DFT results

When a free-standing (101) film of 8 cation layers cut from polar orthorhombic (Pca21) Hf0.5Zr0.5O2 (polar axis c, Hf and Zr in alternate planes, at -3% biaxial strain, bare) is calculated with HSE06 on r2SCAN+rVV10 geometries (remark: not checked against measurements; it may have no barrier to the lower form; only metastable; the k-mesh can miss a band edge), the depth of the bulk conduction band minimum below the vacuum level of the positive polar face is 0.44 eV and the electron affinity (EA) based on the bulk conduction band edge, on the face with negative polarisation charge is 3.11 eV.